Calculated properties

At the r2SCAN+rVV10 level, the reaction Ru(dmbd)(CO)3 → Ru(dmbd)(CO)2* + CO (Ru(dmbd)(CO)3 = tricarbonyl(2,3-dimethylbutadiene)ruthenium) at a full inhibitor layer of (dimethylamino)trimethylsilane (bound by SiMe3(NMe2) + H* → SiC3H9* + C2H7N; 2.8 per nm²), less one molecule per cell, on a-SiO<sub>2</sub> slab with 4.1 surface OH per nm² (1.45 nm² surface unit cell) (remark: not checked against measurements; from a constrained structure, not a true saddle; one patch of a glass that a learned potential made; the constraint may raise the top; the slab has a lower form; the true top may be higher) shows a transition-state energy relative to the separated reactants of 2.16 eV and a reaction barrier from the adsorbed state of 2.81 eV. According to r²SCAN, ZnO in P63mc (wurtzite structure, in shear on (11-20) along [0001], other stresses relaxed) (remark: not checked against measurements; approximate; only a few wavevectors were tested) has an ideal strength (true stress, limited by elastic instability) of 9.84 GPa and a critical engineering shear strain γ<sub>c</sub> for the first lattice instability of 27.3 %. At the r2SCAN+rVV10 level, a vacuum-separated HfO<sub>2</sub> (011) slab containing 8 cation planes and constructed from the non-centrosymmetric orthorhombic structure (space group Pca2_1) (c-axis polarization, 1 HCl added to each side of the slab, in-plane cell area 37 Å²) (remark: not checked against measurements; it may have no barrier to the lower form; only metastable) shows an avg. cation Bader charge, cation layer no. 7 from positive polar face of 2.65 e and an avg. cation Bader charge, cation layer no. 8 from positive polar face of 2.62 e. According to CCSD(T)//ωB97X-D3(BJ), the Cl-loss channel forming TaCl<sub>2</sub>I⁻ in DEA to gaseous TaCl<sub>3</sub>I (remark: not checked against measurements) has a thermochemical reaction threshold ΔE(0 K) of 2.78 eV. According to rev-vdW-DF2, Al(C<sub>2</sub>H<sub>5</sub>)<sub>2</sub>Cl on the Al-terminated (110) surface of Al<sub>3</sub>Ti (remark: some starts fell apart, so it may be short-lived) has a ΔE<sub>ZPE</sub>,ads of -0.01 eV, a sum of net atomic Bader charges over the adsorbate of -0.66 e, an adsorption-induced work function shift Δφ for a surface area of 1.4 nm² per adsorbate of 0.18 eV and a maximum harmonic vibrational wavenumber of the adsorbate of 3007 cm-1. According to r²SCAN, a Ga atom (bonded to 4 O; 3.56 Å from the defect) at an O vacancy holding one H (charge -1; as H on metal; the missing O was bonded to 2 In and 1 Ga; nearest metals In at 2.0 Å, In at 2.3 Å, Ga at 2.4 Å, Ga at 3.0 Å and Zn at 3.5 Å) in amorphous indium gallium zinc oxide with an atomic ratio of In:Ga:Zn = 3:1:2 (remark: such values missed their lab check; a learned potential made the glass; metals trap two of the electrons, and in HSE06 such forms are almost never as stable as charge +1) has a ⁷¹Ga QCC (C_Q) of 22.3 MHz and an electric-field-gradient (EFG) asymmetry η of 0.28. According to HSE06 on r2SCAN geometries, an O atom (bonded to 2 In and 1 Zn; 3.33 Å from the defect) at an O vacancy (charge 0; the missing O was bonded to 2 In and 3 Zn; nearest metals Zn at 2.0 Å, In at 2.0 Å, Zn at 2.1 Å, In at 2.2 Å and Zn at 2.5 Å) in amorphous ternary oxide containing indium and zinc in a mole ratio of 1 to 2 (remark: such values missed their lab check; a learned potential made the glass; it may ionize in a larger cell) has a nuclear quadrupole coupling constant C_Q of ¹⁷O of 3.10 MHz. At the B2GP-PLYP-D3(BJ)//ωB97X-D3(BJ) level, the gas-phase dissociative ionization e⁻ + AsPhCl2 → AsPhCl⁺ + Cl + 2 e⁻ (remark: not checked against measurements) shows a thermochemical reaction threshold ΔE(0 K) of 10.62 eV. According to r2SCAN+rVV10, Si(110), with one H on each top Si atom, after adsorbing 9.6 H per nm² (1.25 nm² cell) (remark: a rebuilt layer, which a real surface needn't reach; from a provisional projection) has a pre-modification mean ICOHP of intact back bonds to Si for lifted surface Si coordinated by 1 added H of -5.58 eV and an avg. ICOHP, intact back bonds to Si (modified surface, lifted surface Si bonded to 1 added H) of -5.59 eV. At the scalar-relativistic r2SCAN level, a pair of neutral B and La atoms in vacuum (lowest-lying state found, rV(r)/(Z_1Z_2) in atomic units) (remark: not checked against measurements; r2SCAN's free La atom has a configuration that isn't the lowest in CCSD(T)) shows a screening function at r = 1.4 Å of 0.00218, a screening function at r = 1.5 Å of 0.00108, a screening function at r = 1.6 Å of 0.000255, a screening function at r = 1.8 Å of -0.000779 and a screening function at r = 2 Å of -0.00126. At the HISS level, oxygen vacancy (V_O) in a-InGaZnO<sub>4</sub> (Δμ = 0 relative to ½O<sub>2</sub>, E<sub>F</sub> = CBM, sample 6 with 168 atoms) (remark: a learned potential made the glass; not checked against measurements; the highest saddle's energy is only estimated) shows a formation energy of the most stable site plus percolation barrier for migration, charge +2 of 4.73 eV. According to rev-vdW-DF2 on r2SCAN+rVV10 geometries, one silver atom on an unsupported 1H-MoS<sub>2</sub> monolayer with two neighbouring sulfur vacancies on the upper side (remark: the same calculation in r2SCAN+rVV10 missed its lab check) has a maximum binding energy over all sites, relative to the free atom (positive = bound) of 2.35 eV, a transition-state energy for penetration relative to the free atom of 2.84 eV, a relative energy of the deepest site (zero: adatom on pristine sheet) of -1.64 eV and an energy relative to an adatom on the pristine sheet at the transition state for passing through of 3.55 eV. According to r²SCAN, the Σ67 (776)[1-10] symmetric tilt grain boundary in bcc Mo (remark: not checked against measurements) has a W<sub>sep</sub> (work of separation) of 4.36 J m⁻². At the rev-vdW-DF2 level, the reaction IrCp(CO)2(g) + Al(CH3)3(g) + H2(g) → IrAl(s) + CpH(g) + 1/3 C2H2(g) + 2 CO(g) + 7/3 CH4(g) (remark: this method missed its lab check, putting depositions too far uphill) shows a ΔE<sub>el</sub> for the reaction of -1.19 eV, a free energy of reaction, ΔG<sub>r</sub>, at 200 °C and a partial pressure of 1 bar for each gas of -2.62 eV, a free energy of reaction, ΔG<sub>r</sub>, at 300 °C and a partial pressure of 1 bar for each gas of -2.93 eV and a free energy of reaction, ΔG<sub>r</sub>, at 400 °C and a partial pressure of 1 bar for each gas of -3.22 eV. According to scalar-relativistic MP2, a pair of neutral Co and Sr atoms in vacuum (lowest electronic state found, head-on collision, vs. center-of-mass energy) (remark: not checked against measurements; far from CCSD(T), as second order isn't enough) has a classical turning point at 10 eV of 1.385 Å and a classical turning point at 30 eV of 1.224 Å. According to GGA-PBEsol, C-doped polar orthorhombic ZrO<sub>2</sub> (Pca2₁) with C on 6.25% of cation sites (unstressed, disorder represented by a single Zr<sub>30</sub>C<sub>2</sub>O<sub>64</sub> quasirandom cell) has a mean static dielectric constant at fixed strain of 24.8, a static dielectric constant along the long a axis at fixed strain of 21.7, a κ along b (static, fixed strain) of 25.5 and a static dielectric constant along the polar c axis at fixed strain of 27.2.